First-principles data

When a free-standing HfO$_{2}$ slab (parent phase: monoclinic P21/c, orientation: (-111), cation layers: 6) (2 H$_{2}$O adsorbed on each surface per 44 Å² cell) is calculated with r2SCAN+rVV10 (remark: this method missed its lab check), the surface energy (mean of both faces, relative to the crystal and free H2O at 0 K) is 0.35 J m⁻² and the E$_{ads}$ per H$_{2}$O on the clean slab (negative if exothermic) is -1.566 eV.